Simulation summary

## NbWSe3Te [P3m1], -1% biaxial strain in the (0001) plane
vdW-DF results
near-Fermi-level density of states (DOS, window half-width ≈ 0.2 eV): 0.520 states/eV per atom

## Ti3MoCN [#44]
AM05 results
near-Fermi-level density of states (DOS, window half-width ≈ 0.2 eV): 0.491 states/eV per atom

## FeCoPtNi [#47]
PBE results
near-Fermi-level density of states (DOS, window half-width ≈ 0.2 eV): 0.731 states/eV per atom
average vF: 3.419 10⁵ m/s
spin polarization around the Fermi energy: -55.95 %
highest spin moment of any atom: 2.966 Bohr magnetons

## RuNi3Ge2Si2 [#6]
MS2 results
near-Fermi-level density of states (DOS, window half-width ≈ 0.2 eV): 0.226 states/eV per atom

## Ti2TaCu3 [#156]
MS2 results
near-Fermi-level density of states (DOS, window half-width ≈ 0.2 eV): 1.052 states/eV per atom

## WMoSe6 [P4/mmm]
r2SCAN results
near-Fermi-level density of states (DOS, window half-width ≈ 0.2 eV): 0.732 states/eV per atom

## TiTa2N3 [#139]
WC results
near-Fermi-level density of states (DOS, window half-width ≈ 0.2 eV): 0.427 states/eV per atom

## TiNbMo2 [#44], +1.6% biaxial strain in the (001) plane
PBEsol results
near-Fermi-level density of states (DOS, window half-width ≈ 0.2 eV): 0.926 states/eV per atom
E(ε) − E(0): 6.600 meV per atom
mean in-plane stress σ∥ (positive = tensile): 4.054 GPa

## AgAu2 [Immm]
LDA results
near-Fermi-level density of states (DOS, window half-width ≈ 0.2 eV): 0.250 states/eV per atom
average vF: 12.68 10⁵ m/s

## WVO4 [I-4m2]
PBEsol results
near-Fermi-level density of states (DOS, window half-width ≈ 0.2 eV): 0.342 states/eV per atom

## gray antimony (Sb), at 6 GPa
LDA results
remark: doubtful
near-Fermi-level density of states (DOS, window half-width ≈ 0.2 eV): 0.143 states/eV per atom

## NaFeAs [P4/nmm], -1% uniaxial strain along [001]
revPBE results
remark: doubtful
near-Fermi-level density of states (DOS, window half-width ≈ 0.2 eV): 0.507 states/eV per atom

## NiCu3Al4 [#123]
PBEsol results
near-Fermi-level density of states (DOS, window half-width ≈ 0.2 eV): 0.229 states/eV per atom

## InB3N3Sb [#25], at 4 GPa
r2SCAN+rVV10 results
remark: doubtful
near-Fermi-level density of states (DOS, window half-width ≈ 0.2 eV): 0.223 states/eV per atom

## Ge2Si3C3Sn2 [#160], +2% biaxial strain in the (0001) plane
BLYP results
remark: doubtful: the k-mesh, or the interpolation on it, may be too coarse
near-Fermi-level density of states (DOS, window half-width ≈ 0.2 eV): 0.078 states/eV per atom

## RhCo6Ni [#6]
PBEsol results
near-Fermi-level density of states (DOS, window half-width ≈ 0.2 eV): 1.186 states/eV per atom
spin polarization around the Fermi energy: -57.72 %
highest spin moment of any atom: 1.710 Bohr magnetons